First-principles data

Within HSE06, Rb6O2Te [Fm-3m, #225] is found to have a calculated minimum vertical gap between the valence and conduction bands of 0.56 eV and a calculated SOC-corrected band gap of 0.55 eV.